WO2, 2D form by DFT-r2SCAN -> ionization energy 6.67 eV
GeBiSbTe4, 2D form by r²SCAN+rVV10 (remark: doubtful) -> ionization energy 5.40 eV
ScSb3Se2Te4, 2D form, ΔL/L0 = +4.8% along the in-plane direction orthogonal to a shortest lattice vector, other dimensions clamped by DFT-HSE06 (remark: doubtful) -> ionization energy 5.31 eV
MnBr2, 2D form by DFT-r2SCAN -> ionization energy 6.54 eV
ZrMo2O8, 2D form, strained +1% along both in-plane axes by DFT-PBE -> ionization energy 8.76 eV
ordered Hf0.5Zr0.5Se2, 2D form by SCAN -> ionization energy 5.94 eV
SnHgSeTe, 2D form, strained +2.25% along both in-plane axes by DFT-PBEsol (remark: doubtful) -> ionization energy 5.00 eV
HfTiS2Se2, 2D form, uniaxial strain εxx = +1.5%, x ∥ shortest lattice vector by DFT-PBE (remark: doubtful) -> ionization energy 5.70 eV